First-principles data

When bcc W(110) deposited on ZnF2(110) is calculated with r²SCAN+rVV10 (remark: this method failed a lab check: work of separation), the interfacial work of separation is 0.993 J m-2.